Computed values

- AlAs, (110)-cut slab, ca. 8 Å thick, outermost arsenic exchanged for antimony: PBE0@PBE IP 5.41 eV